Calculated properties

At the r2SCAN + transition-state theory with a kT/h prefactor level, regular Si-Si bond near the Si4O5N2/Si(001) interface (1.0 Å into the Si from interface 1, total charge 0, reaction: Si-Si + NH3 → Si-NH2 + H-Si) (remark: one path at one site in one model; not checked against measurements) shows a log10(k_forward [s⁻¹]), ZPE included, at 125 °C of -14.6, a log10(k_forward [s⁻¹]), ZPE included, at 400 °C of -3.1, a log10 of the ZPE-corrected reverse rate constant in s⁻¹ at 125 °C of -7.0 and a log10 of the ZPE-corrected reverse rate constant in s⁻¹ at 400 °C of 1.4. At the r2SCAN + transition-state theory with a kT/h prefactor level, a C dangling bond with three Si back bonds near the interface of SiO2 on 4H-SiC{0001} polar faces (0.8 Å into the 4H-SiC from interface 2, the C face, (000-1), of 4H-SiC against SiO2, total charge 0, reaction: C• + NH3 → C-NH2 + H) (remark: one path at one site in one model; not checked against measurements) shows a log10(k_forward [s⁻¹]), ZPE included, at 125 °C of -25.9, a log10(k_forward [s⁻¹]), ZPE included, at 400 °C of -9.8, a log10 of the ZPE-corrected reverse rate constant in s⁻¹ at 125 °C of 1.3 and a log10 of the ZPE-corrected reverse rate constant in s⁻¹ at 400 °C of 6.3. According to HSE06 + transition-state theory with a kT/h prefactor, a near-interface N dangling bond with two Si back bonds for Si3N4 on polar-oriented Al0.25Ga0.75N (3.3 Å into the amorphous Si3N4 from interface 1, the metal face, (0001), of Al0.25Ga0.75N against Si3N4, total charge 0, reaction: N-H + H′2 → N-H′ + HH′) (remark: one path at one site in one model; not checked against measurements) has a log10(k_forward [s⁻¹]), ZPE included, at 125 °C of -10.0, a log10(k_forward [s⁻¹]), ZPE included, at 400 °C of -0.4, a log10 of the ZPE-corrected reverse rate constant in s⁻¹ at 125 °C of -10.1 and a log10 of the ZPE-corrected reverse rate constant in s⁻¹ at 400 °C of -0.4. According to LC-ωPBE + transition-state theory with a kT/h prefactor, a Si dangling bond backed by two O and one Si near the SiO2/Si(001) interface (model 2) (0.9 Å into the amorphous SiO2 from interface 1, total charge 0, reaction: Si• + HF → Si-F + H) (remark: one path at one site in one model; a route with other bond changes is lower; the released atom ends up bonded, not free; an end point may not be fully relaxed; more than one step, with one saddle converged; the path dips below its start; not checked against measurements) has a log10(k_forward [s⁻¹]), ZPE included, at 125 °C of 2.6 and a log10(k_forward [s⁻¹]), ZPE included, at 400 °C of 7.0. At the HISS + transition-state theory with a kT/h prefactor level, a silicon dangling bond with back bonds to two oxygen atoms and one silicon atom near the interface of SiO2 with Si0.75Ge0.25(110) strained to match the silicon lattice (1.4 Å into the amorphous SiO2 from interface 1, total charge 0, reaction: Si-H → H in one of that atom's back bonds) (remark: one path at one site in one model; the bonds that change differ from those named; a lower spin state wasn't relaxed; the same calculation in HSE06 missed its lab check) shows a log10(k_forward [s⁻¹]), ZPE included, at 125 °C of -23.2, a log10(k_forward [s⁻¹]), ZPE included, at 400 °C of -8.2, a log10 of the ZPE-corrected reverse rate constant in s⁻¹ at 125 °C of 0.7 and a log10 of the ZPE-corrected reverse rate constant in s⁻¹ at 400 °C of 5.9. At the HISS + transition-state theory with a kT/h prefactor level, normal O site near the interface of an amorphous HfO2 film on amorphous In3GaZn2O8 (6.4 Å into the amorphous In3GaZn2O8 from interface 1, total charge +1, reaction: O-H → H on another O, sought towards the channel's middle) (remark: one path at one site in one model; an end point may not be fully relaxed; may include a change elsewhere in the stack; not checked against measurements) shows a log10(k_forward [s⁻¹]), ZPE included, at 125 °C of 9.0 and a log10(k_forward [s⁻¹]), ZPE included, at 400 °C of 10.8. According to HISS + transition-state theory with a kT/h prefactor, O-vacancy defect near the interface of an amorphous SiO2 film on amorphous InGaZnO4 (6.3 Å into the amorphous InGaZnO4 from interface 2, total charge +1, reaction: H in the O vacancy → the vacancy + H on a nearby anion) (remark: one path at one site in one model; not checked against measurements) has a log10(k_forward [s⁻¹]), ZPE included, at 125 °C of -6.7, a log10(k_forward [s⁻¹]), ZPE included, at 400 °C of 1.5, a log10 of the ZPE-corrected reverse rate constant in s⁻¹ at 125 °C of 3.5 and a log10 of the ZPE-corrected reverse rate constant in s⁻¹ at 400 °C of 7.6. According to HSE06 + transition-state theory with a kT/h prefactor, regular network Zn-O bond near the interface of a-InGaZn4O7 with an a-HfO2 overlayer (0.2 Å into the amorphous HfO2 from interface 1, total charge 0, reaction: Zn-O + H2 → Zn-H + H-O) (remark: one path at one site in one model; an end point may not be fully relaxed; the reactants have a lower arrangement; not checked against measurements) has a log10(k_forward [s⁻¹]), ZPE included, at 125 °C of 10.9 and a log10(k_forward [s⁻¹]), ZPE included, at 400 °C of 11.9. At the r2SCAN + transition-state theory with a kT/h prefactor level, a Ge dangling bond (backed by three Ge) near the interface of GeO2 on Ge(001) (1.5 Å into the Ge from interface 2, total charge +1, reaction: Ge-H + H on an anion → bare Ge + H2) (remark: one path at one site in one model; a higher saddle may be missing; the reactants have a lower arrangement; a lower spin state wasn't relaxed; not checked against measurements) shows a log10(k_forward [s⁻¹]), ZPE included, at 125 °C of -2.1 and a log10(k_forward [s⁻¹]), ZPE included, at 400 °C of 4.3. According to HISS + transition-state theory with a kT/h prefactor, an N vacancy near the interface of Si3N4 on the polar faces of GaN (1.2 Å into the amorphous Si3N4 from interface 1, the Ga face, (0001), of GaN against Si3N4, total charge +2, reaction: H in the N vacancy → the vacancy + H on a nearby anion) (remark: one path at one site in one model; a higher saddle may be missing; more than one step, with one saddle converged; not checked against measurements) has a log10(k_forward [s⁻¹]), ZPE included, at 125 °C of -21.0 and a log10(k_forward [s⁻¹]), ZPE included, at 400 °C of -6.9. At the r2SCAN+rVV10 + transition-state theory with a kT/h prefactor level, regular network Si-O bond near the interface of a-SiO2 with an a-HfO2 overlayer (1.3 Å into the amorphous SiO2 from interface 1, total charge 0, reaction: Si-O + H2O → Si-OH + H-O) (remark: one path at one site in one model; not checked against measurements) shows a log10(k_forward [s⁻¹]), ZPE included, at 125 °C of -31.0, a log10(k_forward [s⁻¹]), ZPE included, at 400 °C of -12.9, a log10 of the ZPE-corrected reverse rate constant in s⁻¹ at 125 °C of 1.1 and a log10 of the ZPE-corrected reverse rate constant in s⁻¹ at 400 °C of 6.2. According to HISS + transition-state theory with a kT/h prefactor, trivalent Si center back-bonded to two Si atoms and one O atom near the Si(001)/HfSiO4 interface (0.6 Å into the Si from interface 2, the lower (001) face of Si against HfSiO4, total charge 0, reaction: Si-H → bare Si + H in a nearby bond) (remark: one path at one site in one model; the same calculation in HSE06 missed its lab check) has a log10(k_forward [s⁻¹]), ZPE included, at 125 °C of -24.4 and a log10(k_forward [s⁻¹]), ZPE included, at 400 °C of -8.9. At the RPBE + transition-state theory with a kT/h prefactor level, a dangling bond on an As atom bonded to one Al, one Ga and one In, near the interface of Al2O3 with As-terminated In0.5Ga0.5As(001) (1.1 Å into the In0.5Ga0.5As from interface 1, the upper As-terminated (001) face of In0.5Ga0.5As against Al2O3, total charge 0, reaction: among the atoms of As• + H2O, a step that breaks O-H and forms As-H) (remark: one path at one site in one model; a more direct path may be much lower; may include a change elsewhere in the stack; not checked against measurements) shows a log10(k_forward [s⁻¹]), ZPE included, at 125 °C of 11.0 and a log10(k_forward [s⁻¹]), ZPE included, at 400 °C of 12.0. At the HSE06 + transition-state theory with a kT/h prefactor level, a Si dangling bond (backed by two Ge and one Si) near the interface of HfO2/SiO2 on Si0.75Ge0.25(001) strained to Si (0.6 Å into the Si0.75Ge0.25 from interface 4, the lower (001) face of Si0.75Ge0.25 against SiO2, total charge 0, reaction: Si• + HF → Si-F + H) (remark: one path at one site in one model; a route with other bond changes is lower; the released atom ends up bonded, not free; not checked against measurements) shows a log10(k_forward [s⁻¹]), ZPE included, at 125 °C of -5.7, a log10(k_forward [s⁻¹]), ZPE included, at 400 °C of 2.1, a log10 of the ZPE-corrected reverse rate constant in s⁻¹ at 125 °C of -7.1 and a log10 of the ZPE-corrected reverse rate constant in s⁻¹ at 400 °C of 1.3. According to HISS + transition-state theory with a kT/h prefactor, O-vacancy defect near the interface of an amorphous HfO2 film on amorphous Al2O3 (0.9 Å into the amorphous HfO2 from interface 1, total charge +1, reaction: H in the O vacancy → the vacancy + H on a nearby anion) (remark: one path at one site in one model; an end point may not be fully relaxed; not checked against measurements) has a log10(k_forward [s⁻¹]), ZPE included, at 125 °C of -21.3, a log10(k_forward [s⁻¹]), ZPE included, at 400 °C of -7.1, a log10 of the ZPE-corrected reverse rate constant in s⁻¹ at 125 °C of 7.8 and a log10 of the ZPE-corrected reverse rate constant in s⁻¹ at 400 °C of 10.1. According to r2SCAN+rVV10 + transition-state theory with a kT/h prefactor, a dangling bond on an N atom bonded to three Ga, near SiO2/polar-GaN interfaces (0.8 Å into the GaN from interface 2, the N face, (000-1), of GaN against SiO2, total charge 0, reaction: N• + H2 → N-H + H) (remark: one path at one site in one model; a higher saddle may be missing; not checked against measurements) has a log10(k_forward [s⁻¹]), ZPE included, at 125 °C of 4.5, a log10(k_forward [s⁻¹]), ZPE included, at 400 °C of 8.2, a log10 of the ZPE-corrected reverse rate constant in s⁻¹ at 125 °C of 0.5 and a log10 of the ZPE-corrected reverse rate constant in s⁻¹ at 400 °C of 5.8. At the r2SCAN+rVV10 + transition-state theory with a kT/h prefactor level, regular network Al-O bond near the interface of a-InGaZn4O7 with an a-Al2O3 overlayer (1.3 Å into the amorphous Al2O3 from interface 2, total charge 0, reaction: Al-O + H2 → Al-H + H-O) (remark: one path at one site in one model; more than one step, with one saddle converged; not checked against measurements) shows a log10(k_forward [s⁻¹]), ZPE included, at 125 °C of -20.6, a log10(k_forward [s⁻¹]), ZPE included, at 400 °C of -6.7, a log10 of the ZPE-corrected reverse rate constant in s⁻¹ at 125 °C of 6.7 and a log10 of the ZPE-corrected reverse rate constant in s⁻¹ at 400 °C of 9.4. At the HSE06 + transition-state theory with a kT/h prefactor level, a Ge3≡Ge• dangling bond near the Al2O3/Ge(001) interface (0.6 Å into the Ge from interface 2, the lower (001) face of Ge against Al2O3, total charge 0, reaction: Ge• + H2 → Ge-H + H) (remark: one path at one site in one model; the released atom ends up bonded, not free; an end point may not be fully relaxed; not checked against measurements) shows a log10(k_forward [s⁻¹]), ZPE included, at 125 °C of -2.9 and a log10(k_forward [s⁻¹]), ZPE included, at 400 °C of 3.8. According to r2SCAN + transition-state theory with a kT/h prefactor, O-vacancy defect near the interface of an amorphous Al2O3 film on amorphous In3GaZn2O8 (2.2 Å into the amorphous Al2O3 from interface 1, total charge +2, reaction: H in the O vacancy + H on a nearby anion → the vacancy + H2) (remark: one path at one site in one model; the reactants have a lower arrangement; not checked against measurements) has a log10(k_forward [s⁻¹]), ZPE included, at 125 °C of 3.8 and a log10(k_forward [s⁻¹]), ZPE included, at 400 °C of 7.7. According to r2SCAN+rVV10 + transition-state theory with a kT/h prefactor, a regular Ga-O bond near the interface of amorphous Al2O3 on amorphous InGaZnO4 (1.1 Å into the amorphous InGaZnO4 from interface 2, total charge 0, reaction: Ga-O + H2 → Ga-H + H-O) (remark: one path at one site in one model; may include a change elsewhere in the stack; the bonds that change differ from those named; not checked against measurements) has a log10(k_forward [s⁻¹]), ZPE included, at 125 °C of 5.9 and a log10(k_forward [s⁻¹]), ZPE included, at 400 °C of 9.0. According to r2SCAN+rVV10 + transition-state theory with a kT/h prefactor, Si dangling bond with mixed Ge/O/Si backbonding near the interface of a HfO2/SiO2 stack on Si0.5Ge0.5(001) pseudomorphic to Si (0.4 Å into the Si0.5Ge0.5 from interface 4, the lower (001) face of Si0.5Ge0.5 against SiO2, total charge 0, reaction: Si• + H2 → Si-H + H) (remark: one path at one site in one model; the released atom ends up bonded, not free; the same calculation in HSE06 missed its lab check) has a log10(k_forward [s⁻¹]), ZPE included, at 125 °C of 2.2 and a log10(k_forward [s⁻¹]), ZPE included, at 400 °C of 6.8. According to r2SCAN + transition-state theory with a kT/h prefactor, trivalent Si center back-bonded to two Si atoms and one O atom near the Si(001)/HfO2 interface (0.4 Å into the Si from interface 1, the upper (001) face of Si against HfO2, total charge 0, reaction: Si-H → bare Si + H on a nearby anion) (remark: one path at one site in one model; the same calculation in HSE06 missed its lab check) has a log10(k_forward [s⁻¹]), ZPE included, at 125 °C of -7.9 and a log10(k_forward [s⁻¹]), ZPE included, at 400 °C of 0.8. At the HISS + transition-state theory with a kT/h prefactor level, a Si dangling bond (backed by two Si and one Ge, a centre of the Pb family) near the interface of SiO2 on Si0.5Ge0.5(001) strained to Si (0.9 Å into the Si0.5Ge0.5 from interface 1, total charge +1, reaction: Si-H + H in a bond of the channel → bare Si + H2) (remark: one path at one site in one model; the same calculation in HSE06 missed its lab check) shows a log10(k_forward [s⁻¹]), ZPE included, at 125 °C of -6.4, a log10(k_forward [s⁻¹]), ZPE included, at 400 °C of 1.7, a log10 of the ZPE-corrected reverse rate constant in s⁻¹ at 125 °C of 2.5 and a log10 of the ZPE-corrected reverse rate constant in s⁻¹ at 400 °C of 7.0.